isotropic Eliashberg theory in r2SCAN gives Pd4BH2 [#65] a r2SCAN superconducting transition temperature from isotropic Eliashberg theory of 0.2 K. isotropic Eliashberg theory in r2SCAN predicts that Pd3BH [#161] has a r2SCAN superconducting transition temperature from isotropic Eliashberg theory of 0.5 K. isotropic Eliashberg theory in r2SCAN gives Ti5Sc3C8 [#166] a r2SCAN superconducting transition temperature from isotropic Eliashberg theory of 0.4 K. isotropic Eliashberg theory in r2SCAN predicts that Na4F [#166] has a r2SCAN superconducting transition temperature from isotropic Eliashberg theory of 0.0 K. isotropic Eliashberg theory in r2SCAN gives La4Sb3 [#139] a r2SCAN superconducting transition temperature from isotropic Eliashberg theory of 4.6 K. In experiments on La4Sb3 (anti-Th3P4 type, I-43d), the superconducting temperature is 0.25 K. isotropic Eliashberg theory in r2SCAN predicts that Co3BeSi4 [R-3m] has a r2SCAN superconducting transition temperature from isotropic Eliashberg theory of 0.2 K. isotropic Eliashberg theory in r2SCAN gives Pt3Al5Ge [P3m1] a r2SCAN superconducting transition temperature from isotropic Eliashberg theory of 0.6 K. isotropic Eliashberg theory in r2SCAN predicts that Y2PaRh2 [C2/c] has a r2SCAN superconducting transition temperature from isotropic Eliashberg theory of 3.4 K.